First-principles data

Q: What does r2SCAN give for wurtz-stannite Li2CdSnS4?
A: The high-frequency dielectric constant is 4.58, the lattice contribution to the static dielectric constant is 2.93, the n is 2.14, the birefringence is 0.095, the electronic zero-frequency reflectivity R(0) is 0.132 and the high-frequency polarizability α_∞ is 23.7 Å³ per formula unit.

Task: estimate the r2SCAN result for tetragonal BaMgO2 (space group No. 129).
Answer: high-frequency dielectric constant 3.69, lattice contribution to the static dielectric constant 15.7, n 1.92, birefringence 0.050, electronic zero-frequency reflectivity R(0) 0.100 and high-frequency polarizability α_∞ 6.82 Å³ per formula unit

Task: estimate the HSE06 result for orthorhombic NaSc(BH4)4 (space group No. 63).
Answer: high-frequency dielectric constant 2.45, n 1.57, birefringence 0.008, electronic zero-frequency reflectivity R(0) 0.049 and high-frequency polarizability α_∞ 16.6 Å³ per formula unit

Task: estimate the HSE06 result for tetragonal MnZrTaO6 (space group No. 102).
Answer: high-frequency dielectric constant 4.83, n 2.20, birefringence 0.238, electronic zero-frequency reflectivity R(0) 0.140 and high-frequency polarizability α_∞ 14.2 Å³ per formula unit